{"formula": "normal O site near the interface of an amorphous HfO2 film on amorphous In3GaZn2O8", "case": "0.4 Å into the amorphous HfO2 from interface 1, total charge +1, reaction: O-H → H on another O, sought towards the channel's middle", "xc": "r2SCAN meta-GGA", "remark": "one path at one site in one model; not checked against measurements", "back-reaction barrier, Eb,rev [eV]": 0.36}
{"formula": "the reaction CH2NH2* → CH2NH* + H* on Si-terminated C49-TiSi2(021) (axes a < c < b)", "xc": "rev-vdW-DF2", "remark": "this method missed its lab check; the surface itself rearranges", "activation barrier relative to the adsorbed reactant [eV]": 1.19}
{"formula": "melt-quenched amorphous InGaZnO4 (quench rate 270 K/ps)", "case": "In atom (bonded to 6 O; 2.91 Å from the defect) at interstitial H (charge +1; as a hydroxyl; nearest metals Zn at 2.4 Å, In at 2.6 Å, Ga at 2.6 Å, In at 2.8 Å and In at 2.9 Å)", "xc": "r2SCAN meta-GGA", "remark": "such values missed their lab check, which had only other elements; a learned potential made the glass", "QCC C_Q for In-115 [MHz]": -163, "ηQ": 0.52}
{"formula": "methylated amorphous SiO2 as a model for SiOCH, with 2.8 Si–CH3 nm⁻² and 1.4 OH nm⁻²", "case": "reaction [C2H3O2]* + RuCpEt(CO)2 → [C2H3O2]Ru(C5H5)Et(CO)* + CO (RuCpEt(CO)2 = dicarbonyl(cyclopentadienyl)(ethyl)ruthenium) at a full inhibitor layer of acetic acid (bound by AcOH + OH* → C2H3O2* + H2O; 0.7 per nm²), in-plane cell area 1.45 nm²", "xc": "rev-vdW-DF2//r2SCAN+rVV10", "remark": "not checked against measurements; one patch of a glass that a learned potential made; the slab may have a lower form", "reaction energy to the adsorbed products, relative to the separated reactants [eV]": 1.43, "net reaction energy with reactants and products at infinite separation [eV]": 1.64}
{"formula": "free-standing monolayer GaSe", "xc": "G0W0 from r2SCAN", "computed forbidden energy gap [eV]": 3.68}
{"formula": "wurtzite GaN alloyed with Sr and Si at 4.17% and 4.17% of the cation sites, respectively", "case": "0 GPa, Ga44Sr2Si2N48 quasirandom supercell, single configuration", "xc": "HSE06 hybrid DFT", "remark": "not checked against measurements", "√(C33^D/ρ) [km s⁻¹]": 7.97}
{"formula": "Si(100)-(2×1) with H-Si-Si-H surface dimers (one H per dimer atom)", "case": "reaction SiMe3(NMe2) → SiMe3* + NMe2* (opening one of the surface's Si-Si bonds; SiMe3(NMe2) = (dimethylamino)trimethylsilane), at a gas pressure of 10 Pa, in a 1.18 nm² simulation cell", "xc": "transition-state theory on optB88-vdW//r2SCAN+rVV10", "remark": "r2SCAN+rVV10 missed its lab check on sticking probabilities; the product can fall back, so it assumes a further step that takes 1 s; with estimated vibrations", "lg(r_net / s⁻¹) per site, competing pathways excluded, T = 150 °C": -20.4, "lg(r_net / s⁻¹) per site, competing pathways excluded, T = 250 °C": -16.8, "lg(r_net / s⁻¹) per site, competing pathways excluded, T = 350 °C": -14.8, "lg(r_net / s⁻¹) per site, competing pathways excluded, T = 450 °C": -14.6}
{"formula": "4H-SiC", "sg": "P63mc", "case": "vacancy of Si, 4H polytype, charge -1, spin 3/2, on the hexagonal site of Si, about C3v symmetry", "xc": "DD-PBE0 on HSE06 geometries", "spin population summed over all C atoms [electrons]": 2.83, "spin population summed over all Si atoms [electrons]": 0.17}
{"formula": "normal O site near the interface of an amorphous Al2O3 film on amorphous InGaZnO4", "case": "3.8 Å into the amorphous InGaZnO4 from interface 1, total charge +1, reaction: O-H → H on another O, sought towards the channel's middle", "xc": "HISS + transition-state theory with a kT/h prefactor", "remark": "one path at one site in one model; not checked against measurements", "log10(k_rev/s⁻¹) with zero-point energy correction at 125 °C": -0.5, "log10(k_rev/s⁻¹) with zero-point energy correction at 400 °C": 5.2}
{"formula": "monoclinic zirconia", "sg": "P21/c", "case": "As_i defect, in the lowest-energy configuration along its migration path", "xc": "r2SCAN meta-GGA", "remark": "not checked against measurements", "P_min (q = -1, EF at VBM), lowest principal value of the elastic dipole tensor Pij (P > 0 for expansion) [eV]": 7.7, "median eigenvalue of Pij for q = -1 and EF = Ev (positive = lattice expansion) [eV]": 17.2, "largest eigenvalue of the defect force-dipole tensor at charge -1, with the Fermi level at the valence band edge (positive when the defect expands the lattice) [eV]": 28.1}
{"formula": "ZrO2 (polar orthorhombic Pca2₁) doped with Ga on 6.25% of the cation sublattice and charge-balanced by vacancies on 1.56% of O sites", "case": "(111) epitaxial film, +1% biaxial strain, alloy modeled by one Zr30Ga2O63 SQS", "xc": "r2SCAN+rVV10", "effective coordination number around Ga": 4.9, "average bond length of Ga [Å]": 1.965, "effective coordination number around Zr": 6.5, "average bond length of Zr [Å]": 2.142, "effective coordination number around O": 3.3, "average bond length of O [Å]": 2.131}
{"formula": "wurtzite BeO", "sg": "P63mc", "case": "interstitial Li, charge +1", "xc": "r2SCAN meta-GGA", "Li–O distance to the 3 nearest O neighbors [Å]": 1.78, "Li–O bond-stretching stiffness for each of the 3 O atoms closest to Li [eV/Å²]": 4.9, "Li–Be distance to the 3 nearest Be neighbors [Å]": 1.91, "Li–Be bond-stretching stiffness for each of the 3 Be atoms closest to Li [eV/Å²]": 6.4, "Li–O distance (4th to 6th nearest O atoms) [Å]": 2.01, "k_stretch(Li–O) for the 4th–6th nearest O [eV/Å²]": -0.1}
{"formula": "one Mn atom on a freestanding ML h-BN membrane with a double-vacancy (DV) defect", "case": "at the transition state for crossing the sheet", "xc": "r2SCAN+rVV10", "normal distance to the central plane of the 2D layer [Å]": 0.00, "QB(Mn) [e]": 1.19, "Hirshfeld magnetic moment of Mn [Bohr magnetons]": 4.09, "total magnetization [Bohr magnetons]": 5, "shortest Mn-N distance [Å]": 1.86, "shortest Mn-B distance [Å]": 2.15}
{"formula": "amorphous Al2O3 with 7.2 OH/nm²", "case": "band of the O-H stretch of OH bonded to two Al (the 3rd highest in wavenumber of 3 such; one mode per cell), 1.1 nm² per periodic cell", "xc": "DFT (PBEsol)", "remark": "one small patch, and a learned potential made the glass", "average length of the stretching bonds [Å]": 0.995}
{"formula": "Rh", "sg": "Fm-3m", "case": "interstitial F, under 1 bar each of HF and H2, if no compound forms", "xc": "PBEsol on rescaled r2SCAN geometries", "remark": "not checked against measurements", "log₁₀ solubility of F (F/host atomic ratio) at 100 °C": -83.3, "log₁₀ solubility of F (F/host atomic ratio) at 400 °C": -48.3, "log₁₀ solubility of F (F/host atomic ratio) at 800 °C": -32.0}
{"formula": "clean (111) facet of Cu2O", "case": "ordered monolayer of the phosphonic acid C6H6F9O3P (R-PO(OH)2 → RPO3H* + H*, R = 1H,1H,2H,2H-perfluorohexyl, H* on a surface anion), Γ = 2.15 molecules nm⁻², 2/cell", "xc": "rev-vdW-DF2", "remark": "not checked against measurements; a non-stoichiometric surface may be more stable; a proton has passed between the heads, so the equation gives their average form; includes a rearrangement of the surface", "ΔE_rxn per molecule (vs uncoated surface + gas, negative if favourable) [eV]": -2.72, "area-normalized reaction energy with respect to the uncoated substrate and the vapor (negative values favorable) [eV/nm²]": -5.9}
{"formula": "SiBr2 adsorbed on Si-terminated NbSi2(10-12)", "xc": "rev-vdW-DF2", "shortest bond from adsorbate Si to surface Si [Å]": 2.41, "shortest Si-Nb distance (adsorbate Si, surface Nb) [Å]": 2.52, "shortest Br-Nb distance (adsorbate Br, surface Nb) [Å]": 2.88, "maximum Br-Si bond length within the adsorbate [Å]": 2.38}
{"formula": "a-In–Ga–Zn–O with cation ratio In:Ga:Zn = 2:1:1", "case": "Zn atom (bonded to 4 O at 1.86 to 2.09 Å), pristine, quenched model 6", "xc": "r2SCAN meta-GGA", "remark": "such values missed their lab check; a learned potential made the glass", "⁶⁷Zn quadrupole coupling constant (C_Q) [MHz]": -36.8, "ηQ": 0.13}
{"formula": "an O vacancy near the interface of amorphous Al2O3 on amorphous InGaZn4O7", "case": "1.9 Å into the amorphous Al2O3 from interface 1, at a site bonded to 4 Al", "xc": "HSE06 hybrid DFT", "remark": "one site in one model; one charge is only metastable; not converged with the cell's size; a lower structure may be missing; this method missed its lab check; includes rebonding", "ΔQ (+2/0) [amu^½ Å]": 11.5}
{"formula": "rutile TiO2 with 1 Ti replaced by Zn and 1 oxygen vacancy in a supercell of 12 formula units", "case": "lowest-energy configuration found, zero stress, space group Pm, axes of the ideal rutile cell with a ≤ b", "xc": "r2SCAN+rVV10", "remark": "not checked against measurements; undoped rutile TiO2 comes out much too soft; includes local shifts around the defects", "mean Ti polar displacement along the a axis [Å]": 0.004, "mean Ti polar displacement ⟨ub⟩ [Å]": 0.004, "polar displacement parallel to c averaged over titanium sites [Å]": 0.059}
{"formula": "ethyl mercaptan (C2H5SH) on a bare (10-10)-oriented AlN substrate", "case": "molecular adsorption, coverage 1.08 nm⁻²", "xc": "r2SCAN+rVV10", "remark": "at best metastable, as a reacted form is lower in r2SCAN+rVV10", "sum of the net atomic Bader charges over the adsorbate [e]": -0.03, "vacuum level shift ΔE_vac due to adsorption [eV]": -0.89}
{"formula": "CH2NH2* dissociation into CH2* and NH2* on the Al/Ir-terminated IrAl(110) surface", "xc": "harmonic transition-state theory on optB88-vdW//rev-vdW-DF2", "remark": "the same calculation in rev-vdW-DF2 missed its lab check on barriers", "log10 of the forward rate constant in s⁻¹ at 200 °C": 1.6, "log10 of the forward rate constant in s⁻¹ at 300 °C": 3.6, "log10 of the forward rate constant in s⁻¹ at 400 °C": 5.1, "log₁₀(k_−1/s⁻¹), reverse step, per site with θ = 1 for each reacting adsorbate, T = 300 °C": 4.5}
{"formula": "CH2CHCCH2 adsorbed on Ru(10-15)", "xc": "rev-vdW-DF2", "remark": "this method missed its lab check", "E_form using CH4 gas and H2 gas as references [eV]": 2.52}
{"formula": "gas-phase dissociative electron attachment e⁻ + SiH(OEt)3 → SiH(OEt)2 + OEt⁻", "xc": "B2GP-PLYP-D3(BJ)//ωB97X-D3(BJ)", "remark": "not checked against measurements", "thermochemical threshold at 0 K [eV]": 3.59}
{"formula": "Σ89 (850)[001] symmetric tilt grain boundary in fcc Al", "xc": "r2SCAN meta-GGA", "remark": "not checked against measurements", "separation work with plain, relaxed crystal surfaces as the final state [J m⁻²]": 1.69, "single-crystal cleavage work parallel to the boundary planes [J m⁻²]": 2.32}
{"formula": "slab model of the tetragonal Hf0.5Zr0.5O2 (110) surface (P42/nmc, free-standing, 2 cation layers)", "case": "indexed on a 3.6 × 3.6 × 5.2 Å cell, Hf and Zr in alternate planes, in-plane lattice relaxed, with areas as cut, bare, held to its symmetry", "xc": "r2SCAN on r2SCAN+rVV10 geometries", "remark": "not checked against measurements; the film left that phase as it relaxed, and what it became depends on the search", "slab energy in excess of the bulk crystal divided by the total area of both surfaces [J m⁻²]": 2.796, "energy above the bulk monoclinic (P21/c) polymorph [meV per cation]": 2402.3, "absolute difference in E_vac between the top and bottom surfaces [eV]": 0.00}
{"formula": "electron-impact cracking of WO(OH) gas to W(OH)⁺ + O + 2e⁻", "xc": "PBE0-D3(BJ)//ωB97X-D3(BJ)", "remark": "not checked against measurements", "thermochemical threshold at 0 K [eV]": 14.87}
{"formula": "surface step WO2Cl2* + H* → WO2Cl* + HCl* on the (110) face of tungsten", "xc": "harmonic transition-state theory on optB88-vdW//rev-vdW-DF2", "remark": "the same calculation in rev-vdW-DF2 missed its lab check on barriers; a pose with a barely broken bond is lower; probably too high; no saddle, and the path may rise further", "log10 of the site-normalized forward rate constant in s⁻¹ at unit coverages, 200 °C": -7.5, "log10 of the site-normalized forward rate constant in s⁻¹ at unit coverages, 300 °C": -3.5, "log10 of the site-normalized forward rate constant in s⁻¹ at unit coverages, 400 °C": -0.7}
{"formula": "polar o-ZrO2 co-doped on the cation sublattice with Lu (3.12%) and Nb (3.12%)", "case": "0 GPa, Zr30LuNbO64 quasirandom supercell, single configuration", "xc": "HSE06 on r2SCAN+rVV10 geometries", "remark": "not checked against measurements", "computed band gap Eg (counting any defect levels) [eV]": 4.7}
{"formula": "adsorbed manganese cluster of 4 atoms on clean GaN(10-10)", "case": "best structure from the search, no reaction with the substrate", "xc": "rev-vdW-DF2", "remark": "the same calculation in r2SCAN+rVV10 missed its lab check; a much lower form may have been missed; the flat form isn't level", "energy gain per atom on clustering of isolated adatoms (positive if clustering is favorable) [eV]": 0.38, "single-atom removal energy, referenced to an isolated adatom on the surface [eV]": 0.99, "Eb = (E_slab + n E_atom − E_cluster/slab)/n [eV]": 2.71, "E_2 + E_2 − EN (adsorbed clusters, N the total number of atoms) [eV]": 0.76}
{"formula": "bare Cu(111)", "case": "reaction Hf(NEtMe)4 → Hf(NEtMe)3* + NEtMe* (Hf(NEtMe)4 = tetrakis(ethylmethylamido)hafnium) at a full inhibitor layer of pyridine (bound by pyridine → C5H4N* + ½ H2; 4.7 per nm²), 1.48 nm² cell, gas at 10 Pa", "xc": "transition-state theory on r2SCAN+rVV10", "remark": "not checked against measurements; a surface atom is drawn up, over an unknown barrier; from a constrained structure, not a true saddle; the final products' energy is unknown; with estimated vibrations", "lg(r_net / s⁻¹) per site, competing pathways excluded, T = 150 °C": -42.4, "lg(r_net / s⁻¹) per site, competing pathways excluded, T = 250 °C": -35.4, "lg(r_net / s⁻¹) per site, competing pathways excluded, T = 350 °C": -30.6}
{"formula": "Si–Si bond rupture on H₂O attack in aqueous medium (silicon represented by the cluster SiH(SiH3)2–SiH3)", "case": "3 additional explicit water molecules, pure water, direct pathway without an adduct", "xc": "ωB97M-V/SMD//B3LYP-D4", "remark": "this method missed its lab check", "gas-phase electronic energy term in the Gibbs free energy barrier ΔG‡ at 25 °C [kJ mol⁻¹]": 173.7, "implicit solvation contribution to the free energy barrier at 25 °C [kJ mol⁻¹]": -71.6, "zero-point component ΔE_ZPE of the Gibbs activation energy at 25 °C [kJ mol⁻¹]": -1.1, "thermal contribution to the activation enthalpy (excluding zero-point energy) at 25 °C [kJ mol⁻¹]": 0.9, "entropic contribution (−TΔS‡) to the Gibbs free energy of activation at 25 °C [kJ mol⁻¹]": 39.4}